Within optB88-vdW, B2 HfRu (Pm-3m) is found to have a bulk modulus of 200 GPa.